Relaxed structures from a DFT study of Ru(PF3) adsorbed on Ru(0001) precovered with 9.8 O per nm²

They can include metastable forms and reference structures, such as a clean host or a free molecule. Learned potentials proposed many of the starting structures, and made any amorphous part.

A slab (F3O10PRu65), relaxed in rev-vdW-DF2 with the first 32 atoms held:
79
Lattice="10.8425 0 0 -5.4212 9.3898 0 0 0 25" pbc="T T F"
Ru 0 1.565 6
Ru 2.711 1.565 6
Ru 5.421 1.565 6
Ru 8.132 1.565 6
Ru -1.355 3.912 6
Ru 1.355 3.912 6
Ru 4.066 3.912 6
Ru 6.777 3.912 6
Ru -2.711 6.26 6
Ru 0 6.26 6
Ru 2.711 6.26 6
Ru 5.421 6.26 6
Ru -4.066 8.607 6
Ru -1.355 8.607 6
Ru 1.355 8.607 6
Ru 4.066 8.607 6
Ru 1.355 0.783 8.138
Ru 4.066 0.783 8.138
Ru 6.777 0.783 8.138
Ru 9.487 0.783 8.138
Ru 0 3.13 8.138
Ru 2.711 3.13 8.138
Ru 5.421 3.13 8.138
Ru 8.132 3.13 8.138
Ru -1.355 5.477 8.138
Ru 1.355 5.477 8.138
Ru 4.066 5.477 8.138
Ru 6.777 5.477 8.138
Ru -2.711 7.825 8.138
Ru 0 7.825 8.138
Ru 2.711 7.825 8.138
Ru 5.421 7.825 8.138
Ru 8.133 1.544 10.249
Ru 0.006 6.275 10.241
Ru 5.411 6.272 10.239
Ru -0.005 1.558 10.283
Ru 2.707 1.598 10.262
Ru 5.426 1.56 10.283
Ru -1.317 3.932 10.27
Ru 1.37 3.909 10.253
Ru 4.048 3.912 10.252
Ru 6.734 3.932 10.275
Ru 2.708 6.243 10.291
Ru -2.713 6.255 10.253
Ru -4.083 8.594 10.252
Ru -1.339 8.588 10.254
Ru 1.345 8.618 10.281
Ru 4.072 8.617 10.279
Ru 8.133 3.246 12.278
Ru 1.339 0.734 12.373
Ru 4.084 0.733 12.37
Ru 6.719 0.778 12.44
Ru 9.546 0.778 12.437
Ru -1.39 5.455 12.425
Ru 1.343 5.473 12.392
Ru 4.075 5.478 12.393
Ru 6.81 5.453 12.427
Ru 2.71 7.809 12.42
Ru 0.036 7.859 12.421
Ru 5.387 7.861 12.421
Ru -0.07 3.07 12.467
Ru 2.708 3.13 12.461
Ru 5.494 3.07 12.469
Ru -2.707 7.808 12.573
O 2.715 1.525 13.601
O 1.302 3.921 13.64
O 4.12 3.923 13.633
O 0.029 6.264 13.632
O 5.396 6.266 13.631
O -2.71 6.134 13.735
O -4.184 8.66 13.709
O -1.232 8.66 13.711
O -0.749 1.868 14.061
O 6.171 1.872 14.061
Ru 8.133 1.907 14.19
P 2.717 7.737 14.678
F 2.708 6.345 15.4
F 1.538 8.409 15.479
F 3.908 8.393 15.475
